Computed values

Calculations on PdCu2Sn (P-6m2) with PET-OMat-S (machine-learned potential) yield a ΔEf of 0.04 eV/atom.
With r2SCAN+rVV10, we obtain for HfSeTe (P3m1) (remark: doubtful: it includes the strain energy of another functional's geometry) a ΔEf of -1.25 eV/atom.
With PBE+U, we obtain for orthorhombic LiO4SnV (Imma) a ΔEf of -2.33 eV/atom.
Calculations on WMo (Ama2) with SCAN yield a ΔEf of 0.10 eV/atom.
Calculations on monoclinic AgO4PRb2 (P2_1/m) with GGA-PBEsol yield a ΔEf of -1.86 eV/atom.
With GGA-PBEsol, we obtain for tetragonal OPt a ΔEf of -0.28 eV/atom. Measurements on it find a formation enthalpy of -71.18 kJ/mol, or -0.3689 eV/atom (298 K).
With LAK, we obtain for orthorhombic MoO9W2 (Cmmm) (remark: doubtful: it includes the strain energy of another functional's geometry) a ΔEf of -2.24 eV/atom.
With PET-MAD-S 1.6 (machine-learned potential), we obtain for Al4NP3 (R3m) a ΔEf of -0.70 eV/atom.
With GGA-PBE, we obtain for monoclinic InN4ScY2 (P2/m) (remark: doubtful: it includes the strain energy of another functional's geometry) a ΔEf of -1.21 eV/atom.
Calculations on rhombohedral MgSnV3 (R-3m) with GGA-PBE yield a ΔEf of 0.14 eV/atom.
With PET-OMAD-S (machine-learned potential), we obtain for trigonal Al2C4Nb3Ti3 (P3m1) a ΔEf of -0.75 eV/atom.
Calculations on monoclinic AgAl3Ni2 (P2/m) with DFT-LDA (remark: doubtful: it includes the strain energy of another functional's geometry) yield a ΔEf of -0.39 eV/atom.
Calculations on orthorhombic CuHfSb3Ti (Pmm2) with r²SCAN (remark: doubtful: it includes the strain energy of another functional's geometry) yield a ΔEf of -0.35 eV/atom.
With SevenNet-0 (machine-learned potential), we obtain for monoclinic IrLi2O3 (C2/m) a ΔEf of -1.11 eV/atom.
With GGA-PBE, we obtain for tetragonal Br4K2Pd (P4/mmm) a ΔEf of -1.27 eV/atom. As measured, Br4K2Pd (P4/mmm) has a formation enthalpy of -908.8 kJ/mol.
Calculations on Al2InGaO6 (P-6m2) with r²SCAN (remark: doubtful: it includes the strain energy of another functional's geometry) yield a ΔEf of -2.27 eV/atom.